With PBEsol ΔSCF on r2SCAN+rVV10 geometries, we obtain for a C atom (bonded to 2 H, N and C; one of 6 alike) of intact adsorbed Al(NEt2)3 on α-cristobalite SiO₂(101) surface with 4.9 single silanol groups per nm² (0.61 nm⁻² coverage) (remark: not checked against measurements; at best metastable, as a reacted form is lower) a core-level C 1s binding-energy shift (relative to C bonded to 2 H, N and C in gaseous Al(NEt2)3) of -0.08 eV. Calculations on an O atom (bonded to 2 Ga; 3.63 Å from the defect) at an O vacancy (charge 0; the missing O was bonded to 3 Ga; nearest metals Ga at 1.5 Å, Ga at 1.6 Å, Ga at 2.1 Å, Ga at 3.6 Å and Ga at 3.7 Å) in non-crystalline Ga-Zn oxide of metal composition Ga:Zn = 5:1 with LAK on r2SCAN geometries (remark: such values missed their lab check; a learned potential made the glass) yield a ¹⁷O C_Q of 4.37 MHz. Calculations on an In atom (bonded to 6 O; 3.56 Å from the defect) at interstitial H (charge -1; as a hydroxyl; nearest metals Zn at 2.6 Å, Zn at 2.6 Å, Zn at 2.6 Å, Ga at 2.6 Å and Zn at 2.8 Å) in amorphous indium gallium zinc oxide with an atomic ratio of In:Ga:Zn = 1:3:6 with LAK on r2SCAN geometries (remark: such values missed their lab check, which had only other elements; a learned potential made the glass; it may ionize in a larger cell; metals trap two of the electrons, and in HSE06 such forms are almost never as stable as charge +1; includes a lasting rearrangement of the glass) yield a ¹¹⁵In NQCC (C_Q) of -258 MHz. Calculations on the band of the skeletal bend at SiH2 bonded to N and O (mixed with the skeletal bend at N bonded to two C and Si; N-Si stretch of SiH2 bonded to N and O; one mode per cell) at the reacting site before the step O-H* + O-SiH2(NEt2)* → (O)2SiH2* + HNEt2 (earlier: SiH2(NEt2)2 binds at O-H and loses NEt2 as HNEt2) on a-InGaZnO₄ surface at a coverage of 6.9 OH/nm² (1.2 nm² per periodic cell) with rev-vdW-DF2 (remark: such values missed their lab check in r2SCAN+rVV10; one small patch, and a learned potential made the glass) yield a wave number (harmonic) of 401 cm⁻¹. With binary-encounter-Bethe (BEB) theory on G0W0 levels//ωB97X-D3(BJ), we obtain for gaseous WO(NMe2) (name: (dimethylamido)oxotungsten) (remark: not checked against measurements) a peak electron-impact TICS of 15.8 Å² and an E(σ_max) for electron-impact ionization of 74 eV. With r2SCAN meta-GGA, we obtain for a vacant O site with 2 N occupying 2 adjacent O sites, near the amorphous HfO₂/amorphous In₃GaZn₂O₈ interface (z = 0.1 Å into amorphous HfO₂, with z = 0 at interface 1) (remark: one site in one model; a metastable level in HSE06; the glass itself may hold the carrier; involves a charge at which two N have bonded as N2 or its anion; the defect moves or rebonds away from this site; an unsure charge correction; the same calculation in HSE06 missed its lab check) an Et − Ev (+5/+4), a-In₃GaZn₂O₈ of 0.23 eV. Calculations on Al(N(CH3)2)3 adsorbed on Al-terminated θ-CuAl2(001) precovered with 3.8 N(CH3)2 per nm² (slab cell with a surface area of 1.83 nm²) with rev-vdW-DF2 (remark: this method missed its lab check on clean surfaces; the surface itself rearranges; the layer rearranges into a higher form than its reference, and a lower one may exist) yield an E_ads (negative if bound) of -0.79 eV and a weakening of adsorption relative to the clean surface (positive if weaker) of 1.89 eV. With optB88-vdW//rev-vdW-DF2, we obtain for CHCHC on the (211) surface of iridium precovered with 5.5 oxygen atoms per nm² (slab cell with a surface area of 1.09 nm²) (remark: the same calculation in rev-vdW-DF2 missed its lab check on clean surfaces) a formation energy w.r.t. CH₄(g) + H₂(g) of 2.98 eV and a weakening of adsorption relative to the clean surface (positive if weaker) of 0.73 eV. Calculations on the reaction H2O(g) → O(surface) + H2(g) on H-terminated Ge(110) (one H per top Ge) with 4.4 O per nm² adsorbed (1.36 nm² slab cell) with RPBE//r2SCAN+rVV10 (remark: r2SCAN+rVV10 missed its lab check on metals) yield an avg. reaction energy, zero to current coverage of -0.05 eV. With RPBE, we obtain for P on Si's site near Si on Nb's site in NbSi₂ in P6₂22 (remark: not checked against measurements) a formation energy relative to that of off-center P on Nb's site of -0.06 eV. Calculations on an In atom (neighbours O at 2.05, 2.17, 2.26 and 2.31 Å; H at 1.75 Å; nearest metal Ga at 2.92 Å; 1.75 Å from the defect) at an O vacancy holding one H (charge -1; as H on metal; the missing O was bonded to 2 In and 1 Ga; nearest metals Zn at 1.6 Å, Ga at 1.7 Å, In at 2.3 Å, In at 2.5 Å and In at 3.7 Å) in amorphous indium gallium zinc oxide with an atomic ratio of In:Ga:Zn = 1:2:1 with LAK on r2SCAN geometries (remark: such values missed their lab check, which had only other elements; a learned potential made the glass; metals trap two of the electrons, and in HSE06 such forms are almost never as stable as charge +1) yield a ¹¹⁵In NQCC (C_Q) of -409 MHz and an EFG asymmetry parameter η of 0.70. Calculations on breakdown of SiHN(CH₃)₂ already adsorbed on Si/Ti-terminated Ti₅Si₃(0001) into N(CH₃)₂* and SiH* with optB88-vdW//rev-vdW-DF2 (remark: the same calculation in rev-vdW-DF2 missed its lab check; the program warned about an electronic state) yield an intrinsic activation energy of the surface step, from the adsorbed reactant of 0.98 eV.